Computed values

We ran r2SCAN+rVV10 on the band of the skeletal bend at C bonded to two C and O (mixed with the skeletal bend at CH bonded to two C and Ru; rock of CH3 bonded to C; the highest in wavenumber of 4 such; one mode per cell) at the reacting site after the step Cu(acac)2 → Cu(acac)* + acac* on bare Ru(0001) (1.0 nm² cell) (remark: not checked against measurements; the product may have lower forms) and found that its out-of-plane IR intensity per cell is 16 km/mol. When the Y–Ta complex (Y<sub>Zr</sub>–Ta<sub>Hf</sub>) in ordered Hf<sub>0.5</sub>Zr<sub>0.5</sub>O<sub>2</sub> (Pc, #7) (polar orthorhombic phase, Hf and Zr in alternate (001) planes, charge -1, spin 1/2, about C1 symmetry, nucleus: Hf with 7 O at 2.05 to 2.28 Å, 3.79 Å from the atom with the most spin) is calculated with DFT-HSE06 (remark: hardly checked against measurements for such a metal; the isotropic part lacks core polarization), the ¹⁷⁷Hf principal hyperfine coupling constant (smallest in magnitude) is 2.75 MHz, the ¹⁷⁷Hf A-tensor eigenvalue of intermediate magnitude is 2.90 MHz and the ¹⁷⁷Hf HFC principal value A<sub>ii</sub> (greatest in magnitude) is 4.02 MHz. We ran BEEF-vdW on rescaled rev-vdW-DF2 geometries on a layer of atomic O on the Si-terminated tetragonal MoSi2(112) surface (9.7 O atoms/nm²) (remark: the same calculation in rev-vdW-DF2 missed its lab check on pure metals; the layer reconstructs the surface, and other reconstructions may be lower; metastable, as a structure with another adatom moved lies lower) and found that its mean E<sub>ads</sub> per O from H<sub>2</sub>O(g) with release of H<sub>2</sub>(g), negative for exothermic adsorption is -1.14 eV. We ran transition-state theory on r2SCAN+rVV10 on the reaction Si-O + HCl → Si-Cl + H-O of one molecule with one Si-O bond in a-SiO<sub>2</sub> with a low mass density (at one 1.62 Å bond picked as typical, with the attacked Si bonded to 4 O, and the leaving O to 2 Si at an angle of 123° to the bond) (remark: not checked against measurements; the glass is a bond-switching model; rough, as the saddle's unstable mode wasn't resolved; no tunnelling or back reaction) and found that its log10(A/s⁻¹) at 900 °C (ZPE term included in A) is 10.7.